DFT results

PET-MAD-S 1.6 (machine-learned potential) predicts that the lead silver antimonide PbAg4Sb2 (space group R-3m) has a lowest zone-center optical phonon frequency (negative if imaginary) of 32.30 cm-1. HSE03 predicts that the titanium tungsten oxide TiWO5 (space group I4mm) has a calculated direct gap Eg,dir of 1.758 eV.